Calculated properties

compound & space group & system & method & remark & result \\
\hline
In$_4$PAsSb$_2$ & #82 & +0.75% biaxial strain in the (001) plane & PET-OMat-S (machine-learned potential) & - & ΔE vs. the undeformed cell 0.674 meV per atom; direction-averaged in-plane stress σ$_{ip}$ (positive for tension) 0.451 GPa \\
Li$_3$MnB$_2$O$_6$ & #14 & - & r2SCAN & - & largest single-site spin moment (m$_{max}$) 3.770 μB \\
Hf3NbO8 & I-42m & - & MACE-MPA-0 (machine-learned potential) & - & E$_f$ -3.41 eV atom⁻¹ \\
Li$_4$Co$_4$PAs$_3$ & #38 & - & MACE-MPA-0 (machine-learned potential) & without LO-TO splitting & maximum zone-center phonon frequency (no LO-TO splitting) 330 1/cm \\